Simulation summary

We ran LDA on NbCu5 in F-43m (fixed ZrCu5 cell) and found that its density of states within about 0.2 eV of the Fermi level is 0.496 states/eV per atom.